Simulation summary

Q: What does rev-vdW-DF2 give for a layer of atomic N on the Rh(111) surface (5.3 N/nm²) (remark: this method missed its lab check on pure metals)?
A: The mean adsorption energy per N atom (N taken from gaseous NH3 minus 3/2 H2, negative if exothermic) is 0.45 eV.

Task: estimate the rev-vdW-DF2 result for a layer of atomic N on the Ru(0001) surface (5.2 N/nm²) (remark: this method missed its lab check on pure metals).
Answer: mean adsorption energy per N atom (N taken from gaseous NH3 minus 3/2 H2, negative if exothermic) -0.11 eV

Q: What does BEEF-vdW on rescaled rev-vdW-DF2 geometries give for a layer of atomic N on the Mo(110) surface (10.7 N atoms/nm²) (remark: the same calculation in rev-vdW-DF2 missed its lab check on pure metals)?
A: The mean adsorption energy per N atom (N taken from gaseous NH3 minus 3/2 H2, negative if exothermic) is -0.37 eV.

Q: What does BEEF-vdW on rescaled rev-vdW-DF2 geometries give for a layer of atomic N on the Ni/Si-terminated NiSi(111) surface (axes b < a < c, 5.2 N atoms/nm²) (remark: the same calculation in rev-vdW-DF2 missed its lab check on pure metals; the layer reconstructs the surface, and other reconstructions may be lower)?
A: The mean adsorption energy per N atom (N taken from gaseous NH3 minus 3/2 H2, negative if exothermic) is 0.16 eV.